Crystal; Symmetry; Case; Functional; Remark; Workfunction [eV]
NbW2; Cmmm, orthorhombic; (100) surface, d_slab = 9.6 Å; MS-PBEl; -; 4.12
Sc5GeS5; -; (100)-cut slab, film thickness ~11 Å, plane indexed on the ordered lattice, Y replacing the outermost Sc atoms; r2SCAN-L; -; 3.12
Mg4PdAu2; R-3m; (0001) surface, 7.3 Å film; r2SCAN; -; 3.42
W2Ga2Al7; C2/m, monoclinic; (010) surface, d_slab = 8.1 Å; HISS+SOC; -; 4.07
Ir4Rh5; I4/mmm, tetragonal; (100) surface, d_slab = 8.1 Å; r2SCAN; -; 4.57
Ta2W; I4/mmm; (001) surface, 14.6 Å film; r2SCAN; -; 3.99
SrMgIrO6; P312, trigonal; (11-20) surface, d_slab = 5.2 Å; HSE06; -; 6.51
ZrCu2Zn; Fm-3m, cubic; (110) surface, d_slab = 8.7 Å; PBEsol; -; 3.95
TaNb4Ga3; I4/mcm, tetragonal; (101) surface, d_slab = 6.8 Å; PBEsol; -; 3.96
Sc4PdGa3; P4/mmm, tetragonal; (110) surface, d_slab = 4.7 Å; HSE06; doubtful: the k-mesh, or the interpolation on it, may be too coarse; 3.86
SrAuP; I4_1md, tetragonal; (100) surface, d_slab = 10.7 Å; PBEsol; -; 3.32
Ta3TiVC5; I4mm; (110) surface, 8.7 Å film; PBEsol; -; 3.78
La2Ni2Ga; C2/c, monoclinic; (010) surface, d_slab = 5.5 Å; r2SCAN; -; 2.63
ScZrSi; P4/nmm, tetragonal; (100) surface, d_slab = 12.0 Å; SOGGA; -; 3.36
Ta2Mo5; R-3m, rhombohedral; (10-11) surface, d_slab = 11.4 Å; PBEsol; -; 3.97
TiMo3; Cmmm, orthorhombic; (010) surface, d_slab = 4.5 Å; PBEsol; -; 4.64
TiAlV2C4; C2/m, monoclinic; (010) surface, d_slab = 4.4 Å; PBEsol; doubtful: the cells may differ in a second way, such as a distortion that only some of them made, so their differences needn't come from the stated change; 4.62
Co2PdNi; P-6m2, hexagonal; (11-20) surface, d_slab = 5.1 Å; HSE06; doubtful: the cells may be in different spin or electronic states, so their differences needn't come from the stated change; 4.35
TaCoNi2; I-4m2, tetragonal; (100) surface, d_slab = 5.4 Å; r2SCAN; -; 4.48
MgPd3P; P2_1/m, monoclinic; (010) surface, d_slab = 5.9 Å; HSE12s; -; 4.22
Ag5Zn2Ga4; C2/m, monoclinic; (100) surface, d_slab = 9.2 Å; r2SCAN; -; 4.55
Ta5W3; P4/mmm, tetragonal; (110) surface, d_slab = 4.6 Å; r2SCAN; -; 4.66
TaIrSi; Pnma, orthorhombic; (001) surface, d_slab = 10.9 Å; HSE06; -; 4.58
Pd2Sn3; P6_3/mmc, hexagonal; (0001) surface, d_slab = 19.5 Å; r2SCAN; -; 4.04
Pd6Sn2Si; -; (10-10) film, about 12 Å thick (on the ordered crystal's own axes); HSE06; -; 4.59
MoAl; Fd-3m, cubic; (110) surface, d_slab = 4.4 Å; LDA; -; 4.91
Y6ZnSe5; C2/m; (010) surface, 6.1 Å film; PBEsol; -; 3.01
La2Ru2Ga2C; -; (100) film, about 13 Å thick (on the ordered crystal's own axes); r2SCAN; -; 3.64
ordered Hf0.5Zr0.5STe; P2/m, monoclinic; atomically thin sheet, 2 ML; optB88-vdW; -; 5.20
YbCuSb2; -; (100)-cut slab, roughly 13 Å in thickness, outermost Yb sites occupied by Y; r2SCAN; -; 4.10
ScNbGe; I4/mmm, tetragonal; (001) surface, d_slab = 7.4 Å; HSE06; -; 2.86
HfTaN; P4/nmm; (100) surface, 8.2 Å film; PBEsol; -; 3.50